First-principles data

[r2SCAN] cubic ruthenium metal [Fm-3m], glide on (111) with slip vector 1/6[11-2], ε∥ = −2% (biaxial, in-plane, tension positive): magnitude of the slip vector = 1.515 Å
[r2SCAN+rVV10] YCp3 adsorbed on bare Cu(111), 1.14 intact molecules per nm²: distortion energy of the surface on adsorption = 0.03 eV, molecular deformation energy on adsorption = 0.03 eV, adsorbate-surface interaction energy E_int at the adsorbed geometry = -1.08 eV, adsorption energy contribution from nonlocal vdW correlation = -0.71 eV